According to HSE06, Ga at the Si position (Ga<sub>Si</sub>) in Ti<sub>3</sub>Si in Cmcm (1 in every 8 substituted) has a density of states within about 0.4 eV of the Fermi energy of 0.590 states/eV per atom.
According to PBEsol, the W<sub>2</sub>CoPt(100) surface in I4/mmm (9.4 Å thick layer) has a density of states within about 0.2 eV of the Fermi energy of 0.923 states/eV per atom.
At the PBEsol level, the (311) surface of Pd2Si in Fm-3m (11.9 Å film) shows a computed band gap of 0.00 eV. Experiment gives bulk Pd2Si (P-62m) a band gap of 0 eV (a metal, no gap).
At the r2SCAN level, Rh<sub>2</sub>AgZn<sub>3</sub> in P4/mmm shows a density of states within about 0.2 eV of the Fermi energy of 0.242 states/eV per atom.
At the MS0 level, CrCo<sub>5</sub>As in P4/mmm (remark: doubtful) shows a density of states within about 0.4 eV of the Fermi energy of 0.637 states/eV per atom, an electron spin polarization in an energy window around E<sub>F</sub> of -10.31 % and a largest atomic spin magnetic moment of 2.426 μB.
At the PBEsol+SOC level, the RhCo(110) surface in P4/mmm (9.2 Å thick layer) (remark: doubtful: it includes the strain energy of another functional's geometry) shows a γ<sub>surf</sub> of 2.68 J/m2.
At the HSE06 level, Ba<sub>2</sub>AgZn<sub>3</sub>Sb<sub>4</sub> in P-4m2 (remark: doubtful) shows a density of states within about 0.4 eV of the Fermi energy of 0.235 states/eV per atom.
At the mBEEF level, CaZnAsH in R-3m shows a computed minimum direct band gap of 2.011 eV.
At the r2SCAN level, Mg3Cd3Hg9P2Te13 in P1 (far pair) (remark: doubtful) shows a defect pairing energy (negative when pairing is favourable) of -0.327 eV.
At the r2SCAN level, a neutral O self-interstitial (O<sub>i</sub>) in Cs<sub>3</sub>SO<sub>4</sub>F in P-43m (36-atom cell, chemical potentials of the pure elements) shows a defect formation energy of 3.15 eV.
At the SevenNet-l3i5 (machine-learned potential) level, the MgFe<sub>6</sub>Ge<sub>4</sub>(0001) surface in R-3m (13.0 Å thick layer) shows a γ<sub>surf</sub> of 1.34 J/m2.
According to r2SCAN+D3(BJ)-ATM, Cu substituting for Zn (site 1 of 7) in MgZn7O8 in R3m (1 in 21) has a total magnetic moment per cell of 1 μB and a largest atomic spin magnetic moment of 0.658 μB.
At the HSE06+D3(BJ) level, a neutral Te vacancy (site 4 of 6) in HfZrPtTe6 in P3m1 (36-atom cell, from the pure elements) (remark: doubtful: it includes the strain energy of another functional's geometry) shows a defect formation energy of 2.46 eV.
At the r2SCAN level, a neutral Ni-on-Si antisite defect (Ni<sub>Si</sub>) in HfNi<sub>4</sub>Si<sub>2</sub> in P4<sub>2</sub>/mnm (28-atom simulation cell) shows a mean outward displacement of first-shell atoms from the defect site of 0.033 angstrom and a maximum displacement of a host atom from its unrelaxed position of 0.146 angstrom.
At the SevenNet-l3i5 (machine-learned potential) level, a neutral Ca-on-Pb antisite defect (Ca<sub>Pb</sub>) (site 2 of 2) in CaPb<sub>4</sub>S<sub>5</sub> in Immm (30-atom cell, chemical potentials of the pure elements) shows a defect formation energy of -3.11 eV.
At the PET-OMat-S (machine-learned potential) level, LaNiGe2 in Pnma shows a heat of formation of -0.74 eV atom⁻¹.